First-principles data

a mean-field microkinetic model on optB88-vdW//rev-vdW-DF2 (worse than guessing on published processes) gives thermal ALD of Ru on Ru(0001) from Ru(CO)5, then NH3, then H2 (doses: 10 Pa for 2 s then 100 Pa for 10 s then 100 Pa for 10 s, with 5 s purges) (remark: this model missed its lab check; the model has no sink for the precursor's carbon, so any that stays limits growth; unlimited, CVD-like growth from an endless supply of gas, with solid C favoured) a net Ru growth per cycle (100 °C) of 8.0 atoms/nm², a net Ru growth per cycle (200 °C) of 5600 atoms/nm² and a net Ru growth per cycle (300 °C) of 140000 atoms/nm².

a mean-field microkinetic model on rev-vdW-DF2 (worse than guessing on published processes) predicts that thermal ALD of RuSi on Ru/Si-terminated CsCl-type RuSi(110) from Ru(Me-amd)2(CO)2, then SiH3CH3 (doses: 10 Pa for 2 s then 100 Pa for 10 s, with 5 s purges, Me-amd: N,N'-dimethylacetamidinate) (remark: this model missed its lab check; growth from the precursor alone may be false; the model has no sink for the precursor's carbon, so any that stays limits growth; no growth of RuSi, with solid Si3N4 favoured; that may be false, as this functional puts deposition too far uphill; not yet steady) has a net Ru growth per cycle (300 °C) of 0.0086 atoms/nm² and a net Si growth per cycle (300 °C) of 0.013 atoms/nm².